Calculated properties

r2SCAN on r2SCAN+rVV10 geometries run on hydroxylated monoclinic ZrO2(-111), with 4.5 bridging OH per nm², surface Zr atom (bonded to 6 O, and to S of the adsorbate; 1.2 Å below the adsorbate-free surface's top heavy atom) beside reacted MeSH (split into CH3S (on Zr) and H (on O)), coverage 0.75 per nm² (remark: other products may be lower) finished: Bader charge of Zr (ground state) = 2.61 e, Bader charge of Zr (with the core hole, counting its charge) = 2.59 e